First-principles data

SiO2 on 4H-SiC(11-20), C atom (bonded to 1 H at 1.09 Å and 3 Si at 1.85 to 1.88 Å; bonded to the added H; 2.2 Å into the 4H-SiC from the interface) at a Si vacancy with added 2 H (charge -1; spin moment 1 μB; 2.1 Å into the 4H-SiC from the interface) in a stack by PBEsol ΔSCF on HSE06 geometries (remark: atoms' shifts narrowly missed their lab check; one small model of the interface; the mean of any spin-split line) => ΔEB(C 1s) relative to the mean EB inside the 4H-SiC without the defect -0.52 eV
Si(111):H (1 H per top Si), etch step (*Si)GeH2Cl + H2O(g) → *SiH + GeH2Cl(OH)(g) (H2O breaking the last Ge-Si back bond), cell area 1.15 nm² by r2SCAN+rVV10 (remark: this method missed its lab check on barriers; a lower path may exist) => activation energy from the adsorbed state 1.77 eV, transition-state energy relative to the separated reactants 1.53 eV, reverse barrier height measured from the adsorbed product state 1.46 eV
SiH₄* → SiH₃* + H* step on Si-terminated TaSi₂(101̄2) at a N(CH₃)₂ precoverage of 3.9 nm⁻², supercell area of 1.53 nm² by r2SCAN+rVV10//rev-vdW-DF2 (remark: the same calculation in rev-vdW-DF2 missed its lab check on clean surfaces' barriers; the surface itself rearranges; the layer rearranges into a higher form than its reference, and a lower one may exist) => reverse barrier referenced to the products adsorbed separately 0.63 eV
the reaction C2H5* → CH3CH* + H* on Al-terminated Al3Ti(110) precovered with 10.7 C per nm², 1.4 nm² cell by RPBE//rev-vdW-DF2 (remark: the layer has a lower arrangement that the search missed; the barrier may be too high, as the path starts above the reactants' lowest state; the surface itself rearranges; counts from the reactant's rearranged layer; the top may be too high, as its layer is in a higher form than the reactant's; may include a further rebuilding of the surface) => TS energy shift, covered minus clean surface, gas-referenced -0.23 eV
bond-switching model of amorphous SiO₂ at normal density, reaction Si-O + H2 → Si-H + H-O of one molecule with one Si-O bond, for one 1.64 Å Si–O bond selected for low product energy, attacked Si coordinated by 4 O, leaving O by 2 Si, Si–O–Si angle 143° by r2SCAN+rVV10 (remark: this method missed its lab check on reaction energies; the glass is a bond-switching model) => free energy change of the reaction at 25 °C with every gaseous species at 1 bar 0.77 eV, free energy change of the reaction at 400 °C with every gaseous species at 1 bar 1.22 eV, free energy change of the reaction at 900 °C with every gaseous species at 1 bar 1.83 eV
Ni at the fcc Cu Σ7 (111) twist GB, sitting substitutionally on Cu positions, solute excess counted as 0.86 solute atoms per nm² by PBEsol + Landauer transport (remark: the same calculation in r2SCAN missed its lab check on pure metals' clean boundaries; the solute hardly binds there; the solute's site lies off the boundary plane; the solute changed the boundary's structure; may not be converged) => solute-induced increase in specific grain boundary resistance 0.012 fΩ m², AR 0.117 fΩ m², mean electron reflectivity 11.6 %, area-normalized Landauer conductance 0.9857 ×10¹⁵ S/m²
Al4Sb3As (space group P-43m), N on Sb's site, an ordered alloy by DD-RSH-CAM (remark: a further charge may be stable) => only thermodynamically stable charge state 0.00 e
Mo(110), with half a layer of O in threefold hollows (2×1), then modified (added Cl: 3.6 per nm²), recoil ejection of Cl from the surface, chlorine at the very top of the slab, attached through 3 Cl–Mo bonds, recoiling perpendicularly outward, 0 K, 1.12 nm² cell by PBEsol on r2SCAN geometries (remark: the same calculation in r2SCAN missed its lab check on differences between elements' cohesive energies) => energy to remove a neutral Cl atom to infinity without relaxation 4.37 eV
W2C (space group P-31m), N trapped at a vacancy of C, the lowest of the inequivalent C sites, N next to 6 W by DFT (r2SCAN) => nearest N–W separation 2.11 angstrom, N offset from the closest perfect-lattice C position (a vacancy) 0.00 angstrom
SiH2(NEt2)2 adsorbed on bare rutile SnO2(110), molecularly adsorbed at 0.58 per nm² by RPBE-D3//r2SCAN+rVV10 (remark: not checked against measurements; depends on the slab's thickness; at best metastable, as a reacted form is lower in r2SCAN+rVV10) => energy of adsorption, negative when adsorption is favorable -1.49 eV
intermediate in the gas-phase addition of NH₃ to CrO₂Cl₂ to form Cr(NH₂O)(OH)Cl₂, singlet, whose only reacting bonds are the old H-N and the new N-O by ωB97X-D3(BJ) (remark: spin-contaminated) => H-N bond length (bond that breaks during the reaction) 1.05 angstrom, MBO of the H–N bond that breaks in the reaction 0.87, d(H–O) for the bond formed by the reaction 3.70 angstrom, H-O MBO (bond formed on reaction) 0.00, d(N–O) for the bond formed by the reaction 1.38 angstrom, N-O MBO (bond formed on reaction) 1.05
amorphous Al₂O₃ with 7.2 F atoms/nm², C atom (bonded to 2 O) of intact adsorbed CO2, adsorbed at a surface density of 0.90 × 10¹⁴ per cm² by HSE06 ΔSCF on r2SCAN+rVV10 geometries (remark: its lab check passed, but had no case like this; one small patch, and a learned potential made the glass; the surface is metastable, as it has a lower form; less sure, as electrons probably drifted into a level that the hole pulls down) => BE(C 1s) relative to E_vac of the surface prior to adsorption (single-line experimental calibration) 298.79 eV
amorphous-phase Si₄O₅N₂, one Xe atom, at one cell's bottleneck, in a ring of 8 Si, 1 N and 7 O atoms, centred 1.84 Å from the nearest atom of the undisturbed glass, closest contact Xe to O 2.61 Å by r2SCAN on r2SCAN+rVV10 geometries (remark: not checked against measurements; a learned potential made the glass) => bottleneck energy of the easiest permeation path through the glass, relative to the permeant in vacuum 5.44 eV, migration energy Em (deepest site to the peak of the lowest-barrier path across the glass) 4.75 eV
clean Ni(111), ordered monolayer of the phosphonic acid C18H39O3P (R-PO(OH)2 → RPO3H* + ½ H2, R = octadecyl) by BEEF-vdW on rev-vdW-DF2 geometries (remark: not checked against measurements; a small difference, which magnifies errors) => reaction energy ΔEr per molecule inserted into the monolayer (from 3.21 to 3.85 molecules/nm², negative if downhill) -1.8 eV, reaction energy ΔEr per molecule inserted into the monolayer (from 3.85 to 4.81 molecules/nm², negative if downhill) -2.1 eV
Hf-site Si near the a-HfO₂/a-SiO₂ interface, 0.3 Å into the amorphous HfO2 from interface 2, at a site bonded to 7 O, Fermi level at the VBM of amorphous HfO2, against Si and hcp Hf by HISS (remark: one site in one model; not converged with the cell's size; a hybrid's energy for a metal is a doubtful reference; not checked against measurements) => E_form(q = +2) 0.15 eV, E_form(q = +1) 2.20 eV, E_form(q = 0) 3.12 eV, E_form(q = -1) 9.18 eV
gaseous SnMe3(NiPr2), name: (diisopropylamido)trimethyltin by G0W0@ωB97X-D3(BJ)//ωB97X-D3(BJ) (remark: not checked against measurements) => vertical ionization energy from occupied level 14 (counted from the HOMO, degenerate levels as one) 16.3 eV, vertical ionization energy from occupied level 15 (counted from the HOMO, degenerate levels as one) 18.0 eV, vertical ionization energy from occupied level 16 (counted from the HOMO, degenerate levels as one) 19.6 eV, vertical ionization energy from occupied level 17 (counted from the HOMO, degenerate levels as one) 21.9 eV, vertical ionization energy from occupied level 18 (counted from the HOMO, degenerate levels as one) 22.3 eV, vertical ionization energy from occupied level 19 (counted from the HOMO, degenerate levels as one) 22.9 eV
SiH2Cl2 adsorbed on Si-terminated CoSi2(111) precovered with 2.7 Me-amd per nm², 1.49 nm² cell, Me-amd: N,N'-dimethylacetamidinate by optB88-vdW//rev-vdW-DF2 (remark: the same calculation in rev-vdW-DF2 missed its lab check on clean surfaces; the layer has a lower arrangement that the search missed) => Ead (negative = bound) -1.02 eV
amorphous HfO₂ with 6.7×10¹⁴ OH/cm², reaction O-H* + Zr(NMe2)4 → O-Zr(NMe2)3* + HNMe2 (first ligand exchange), 1.19 nm² supercell by RPBE//r2SCAN+rVV10 (remark: not checked against measurements; one patch of a glass that a learned potential made) => E_ads before reaction (negative = bound) -0.10 eV, energy change on going from the separated reactants to the separated products -0.61 eV, energy of the separated products relative to the separated reactants, at the best site found -0.26 eV, pre-desorption reaction energy, from separated reactants to adsorbed products -0.49 eV, energy required to desorb the gaseous product -0.12 eV
reaction C2H6* → 2 CH3* on Sc/Si-terminated ScSi(010) (axes c < a < b) by optB88-vdW//rev-vdW-DF2 (remark: not checked against measurements) => ΔE_rxn (species adsorbed separately) -0.15 eV
gas-phase ion-pair formation e⁻ + ZnMe(OAc) → ZnMe⁺ + OAc⁻ + e⁻ by CCSD(T)//ωB97X-D3(BJ) (remark: not checked against measurements) => thermodynamic threshold (T = 0 K) 8.79 eV
protolytic cleavage of a ligand from RhCl₃ by CH₃CH(CH₃)OH yielding Rh(CH₃CH(CH₃)O)Cl₂ and HCl in the gas phase by collision-limit rate theory on ωB97M-V//ωB97X-D3(BJ) (remark: this method missed its lab check on rates; no saddle was found, and the real rate may be far lower; a ground state's spin is unsure) => log10 of an upper limit on the rate constant (cm³ molecule⁻¹ s⁻¹) at 100 °C in the high-pressure limit -12.5, log10 of an upper limit on the rate constant (cm³ molecule⁻¹ s⁻¹) at 200 °C in the high-pressure limit -12.2, log10 of an upper limit on the rate constant (cm³ molecule⁻¹ s⁻¹) at 300 °C in the high-pressure limit -12.0, log10 of an upper limit on the rate constant (cm³ molecule⁻¹ s⁻¹) at 400 °C in the high-pressure limit -11.9
hydroxylated beta-Ga₂O₃ (010) surface with 5.8 terminal and 5.8 bridging OH groups per square nanometre, reaction O-H* + Sn(iPr)(NMe2)3 → O-Sn(iPr)(NMe2)2* + HNMe2 (first ligand exchange), 1.37 nm² supercell by r2SCAN+rVV10 => Bader charge on the reacting O atom in the transition state -1.31 e, Bader charge on the reacting H atom in the transition state 0.56 e, Bader charge on the reacting Sn atom in the transition state 1.98 e, Bader charge on the reacting N atom in the transition state -1.20 e
the gas-phase dissociative ionization e⁻ + WF4(OH) → WF3(OH) + F⁺ + 2 e⁻ by CCSD(T)//ωB97X-D3(BJ) (remark: not checked against measurements) => thermodynamic threshold (T = 0 K) 22.08 eV
a-In-Ga-O (cation ratio In:Ga = 1:5), O atom (bonded to 1 In and 2 Ga; 2.61 Å from the defect) at an O vacancy holding one H (charge +1; as H on metal; the missing O was bonded to 1 In and 2 Ga; nearest metals Ga at 1.7 Å, Ga at 1.8 Å, In at 2.6 Å, Ga at 3.3 Å and In at 3.7 Å) by DFT (r2SCAN) (remark: not checked against measurements; a learned potential made the glass; without the cell's charged background, about 0.2 eV higher per unit of positive charge; with the core hole its sign may differ) => initial-state oxygen 1s core-electron binding energy minus its mean value in the film without defects 0.42 eV, initial-state chemical shift of the O 1s XPS binding energy from the same atom's defect-free value 0.54 eV